First-principles data

Within r2SCAN+U, AlCr4O12 in R3c is found to have a calculated density of 2.84 g cm⁻³ and an energy relative to the most stable decomposition products of -10 meV per atom.
YPtAuCd in #216 was studied in r2SCAN+rVV10, where its energy relative to the most stable decomposition products equals 22 meV per atom and its DOS(E_F) equals 0.43 per eV per atom.
MoAuAsS in R3m was studied in r2SCAN+rVV10, where its magnetization M equals 0.00 μ_B/atom.
LaVF7 in #2 was studied in r2SCAN+U+rVV10, where its V/N equals 13.6 Å3/atom.
Rb4SiCl3 in #217 was studied in DFT-r2SCAN, where its formation energy per atom equals -1.68 eV per atom.
Within r2SCAN+rVV10, MoAu5P4 in #123 is found to have a largest site-resolved magnetic moment of 0.41 μB, a net magnetization of 0.00 T, an abs(P(E_F)) of 0.00 % and an E(lowest non-FM order) − E(FM) of -11 meV per magnetic atom.
Within DFT-r2SCAN, MnHf2TaN5 in #1 is found to have a V/N of 12.7 Å3/atom.
Ti2PdAu3In2 in #115 was studied in DFT-r2SCAN, where its V/N equals 17.6 Å3/atom.
Within DFT-HSE06, Ra6Bi2O11 in #1 is found to have a theoretical band gap of 2.86 eV.
Within DFT-r2SCAN, Nb2MnPd in I4/mmm (remark: the magnetic order is undecided) is found to have a largest site-resolved magnetic moment of 3.48 μB, a net magnetization of 0.00 T and an abs(P(E_F)) of 0.00 %.
BBi in P-1 was studied in r2SCAN+rVV10, where its calculated density equals 8.35 g cm⁻³, its energy relative to the most stable decomposition products equals 56 meV per atom, its atomisation energy per atom equals 4.37 eV per atom and its DOS(E_F) equals 0.15 per eV per atom.
Bi2Ge2S5 in #62 was studied in r2SCAN+rVV10, where its theoretical band gap equals 1.30 eV.
Within r2SCAN+rVV10, ZnInTe in #38 is found to have a V/N of 27.4 Å3/atom.
The (100) surface of BiPaHfO6 in C2/m was studied in DFT-r2SCAN, where its surface formation energy equals 0.73 J/m^2.
Within r2SCAN+U, MnScMoO4 in #74 is found to have a largest site-resolved magnetic moment of 4.09 μB, a net magnetization of 0.00 T and an E(lowest non-FM order) − E(FM) of -82.3 meV per magnetic atom.
Within DFT-r2SCAN, RhRu2O6 in #60 is found to have a V/N of 10.3 Å3/atom.